DFT results

MACE-MPA-0 (machine-learned potential) run on K3Ru2OBr10 (I4/mmm) finished: stiffness matrix element C44 = 7.06 GPa